DFT results

GaO4Ta in Pna21 by r²SCAN -> bulk modulus 215 GPa
AuCsPuSe3 in Cmcm by r2SCAN+rVV10 -> distance to the next valence band of its spin 0.13 eV